trigonal MgZrTeO₆ (P312), +3% biaxial strain parallel to (11-20), zero out-of-plane strain by TM → calculated minimum direct band gap 2.359 eV
rhombohedral Sc₆YInO₁₂ (R-3), constrained to the Sc₆YGaO₁₂ lattice by DFT-HSE06 → calculated minimum direct band gap 6.272 eV
monoclinic W₂SeS₂Te (Cm), +1% [001] uniaxial strain, lateral dimensions fixed by BEEF-vdW → calculated minimum direct band gap 0.575 eV
tetragonal Na₂TeO₄ (I4/mmm) by SCAN+rVV10 (remark: doubtful: the cell isn't fully relaxed) → calculated minimum direct band gap 2.545 eV
rhombohedral Zn₂SiGeSe₆ (R3), uniaxial strain ∥ [0001]: +1.5% by HSE06+D3(BJ) → calculated minimum direct band gap 1.143 eV, E_strain 0.639 meV/atom, uniaxial stress (tension positive) 0.619 GPa
YSbO3 (R3m), on the lattice of InSbO3 by DFT (LDA) → calculated minimum direct band gap 3.518 eV
tetragonal ZnHfN₂ (I4₁/amd) by MVS → calculated minimum direct band gap 2.394 eV
tetragonal BaSr₃Sn₄O₁₂ (P4/mmm) by WC → calculated minimum direct band gap 1.957 eV
Zn₂SiO₄-II by mBJ → calculated minimum direct band gap 5.029 eV; vs experiment: Zn2SiO4 (willemite, R-3): band gap 5.4 eV
tetragonal Pb₄S₃Se (I4/mmm) by DFT-HSE06 → calculated minimum direct band gap 0.767 eV
rhombohedral K₂BaSnI₆ (R3), uniaxial strain ∥ [11-20]: +0.8% by r²SCAN+D3(BJ)+SOC → calculated minimum direct band gap 3.001 eV
rhombohedral Zn₂SnSiO₆ (R3) by GW (G₀W₀@PBEsol) → calculated minimum direct band gap 4.479 eV